{"compound": "Sb2Se", "space_group": "P-3m1", "system": "neutral Sb-on-Se antisite (6-fold site), 36-atom cell, Sb-rich", "method": "PET-OMat-S+D3(BJ) (machine-learned potential)", "defect formation enthalpy ΔHf [eV]": 0.46}
{"compound": "niobium telluride NbTe5", "space_group": "Cmcm", "system": "neutral tellurium on the niobium site (Te_Nb), 36-atom supercell, Nb-rich conditions", "method": "SevenNet-l3i5 (machine-learned potential)", "remark": "doubtful: it includes the strain energy of another functional's geometry", "defect formation enthalpy ΔHf [eV]": 3.21}
{"compound": "In5NP4", "space_group": "I-4", "system": "neutral indium on the phosphorus site (In_P), 30-atom cell, μi = μi(pure element)", "method": "r2SCAN", "defect formation enthalpy ΔHf [eV]": 2.75}
{"compound": "Au-Cu-Sn compound AuCu5Sn4", "space_group": "P1", "system": "neutral tin-site vacancy (V_Sn) (site 2 of 4), 30-atom cell, μi = μi(pure element)", "method": "PBEsol", "defect formation enthalpy ΔHf [eV]": -0.08}
{"compound": "tin platinum sulfide Sn2PtS6", "system": "neutral sulfur-site vacancy (V_S) (next to 1 Pt and 2 Sn) in a sheet, 27-atom cell, μi = μi(pure element)", "method": "PBEsol", "defect formation enthalpy ΔHf [eV]": 2.01}
{"compound": "ScTaAl4", "space_group": "F-43m", "system": "neutral Sc-on-Al antisite, 24-atom cell, from the pure elements", "method": "PBEsol", "defect formation enthalpy ΔHf [eV]": 1.37}
{"compound": "Sr-Pd-Zn-Al compound Sr2Pd4Zn3Al", "space_group": "P-4m2", "system": "neutral zinc-site vacancy (V_Zn) (4-fold site), 30-atom cell, μi = μi(pure element)", "method": "r2SCAN", "defect formation enthalpy ΔHf [eV]": 1.27}
{"compound": "Pb3SnSe3Te", "space_group": "Amm2", "system": "neutral lead-site vacancy (V_Pb) (next to 5 Se and 1 Te), 32-atom cell, μi = μi(pure element)", "method": "PBEsol", "defect formation enthalpy ΔHf [eV]": 1.72}